First-principles data

[DFT-r2SCAN] Sc3PtBe3Si2 (space group P-62m): phonon-limited resistivity at 300 K along the best direction in r2SCAN = 29.38 μΩ cm, ratio of the highest to the lowest resistivity by direction in r2SCAN = 1.14, phonon-limited resistivity at 77 K by Ziman's formula in r2SCAN = 2.80 μΩ cm, rise of the phonon-limited resistivity with temperature at 300 K = 0.43 % per K, Drude lifetime of the electrons at 300 K in r2SCAN = 15.8 fs, plasma energy in r2SCAN = 3.11 eV
[r2SCAN+U] double perovskite La2FeCrO6 (space group R-3): density = 6.68 g/cm³, energy above competing phases = 14 meV/atom
[DFT-r2SCAN] CsAuF2 (space group P4/mmm): static permittivity = 5.3
[r2SCAN+rVV10] Ti2AlC MAX phase (space group P63/mmc): net moment = 0.00 μB/atom
[r2SCAN+rVV10] MgSc2Te2Br4 (space group C2/m): density = 4.32 g/cm³, energy above competing phases = 38 meV/atom, cohesive energy = 4.00 eV/atom
[r2SCAN+rVV10] tungsten sulfide tetrabromide (space group I4): energy of formation = -0.55 eV/atom
[DFT-HSE06] CuP4S3Br (space group P-1): calculated least direct gap = 3.11 eV
[r2SCAN+rVV10] 1T-TiSeS (space group P3m1): volume = 20.7 Å³/atom